DFT results

La7Mo7O30 (R-3) | r2SCAN+U | r2SCAN+U BTE phonon MFP at 50% thermal conductivity accumulation at 300 K: 25.8 nm | four-phonon contribution to the total scattering rate of heat-carrying phonons at 300 K (BTE, r2SCAN+U): 5.2 %
NiMnO2F2 (P2/c) | r2SCAN+U | r2SCAN+U BTE phonon MFP at 50% thermal conductivity accumulation at 300 K: 40.7 nm | four-phonon contribution to the total scattering rate of heat-carrying phonons at 300 K (BTE, r2SCAN+U): 4.7 %
Tm2Cu(SO4)2(TeO3)2 (P-1) | r2SCAN+U | r2SCAN+U BTE phonon MFP at 50% thermal conductivity accumulation at 300 K: 16.9 nm | four-phonon contribution to the total scattering rate of heat-carrying phonons at 300 K (BTE, r2SCAN+U): 14.9 %
Na2PbNiO4 (Pbcm) | r2SCAN+U | r2SCAN+U BTE phonon MFP at 50% thermal conductivity accumulation at 300 K: 25.1 nm | four-phonon contribution to the total scattering rate of heat-carrying phonons at 300 K (BTE, r2SCAN+U): 6.4 %
WMo2O6 (Pbcn) | r2SCAN+U | r2SCAN+U BTE phonon MFP at 50% thermal conductivity accumulation at 300 K: 129.3 nm | four-phonon contribution to the total scattering rate of heat-carrying phonons at 300 K (BTE, r2SCAN+U): 2.5 %
chromium(III) tantalate (CrTaO4) (P2/c) | r2SCAN+U | r2SCAN+U BTE phonon MFP at 50% thermal conductivity accumulation at 300 K: 92.9 nm | four-phonon contribution to the total scattering rate of heat-carrying phonons at 300 K (BTE, r2SCAN+U): 3.0 %
NiTaO4 (I41md) | r2SCAN+U | r2SCAN+U BTE phonon MFP at 50% thermal conductivity accumulation at 300 K: 46.8 nm | four-phonon contribution to the total scattering rate of heat-carrying phonons at 300 K (BTE, r2SCAN+U): 5.4 %
TaVO4 (I41md) | r2SCAN+U | r2SCAN+U BTE phonon MFP at 50% thermal conductivity accumulation at 300 K: 57.0 nm | four-phonon contribution to the total scattering rate of heat-carrying phonons at 300 K (BTE, r2SCAN+U): 5.8 % | r2SCAN+U isotope effect P = κ_pure/κ_nat − 1 on the lattice thermal conductivity at 300 K: 0 %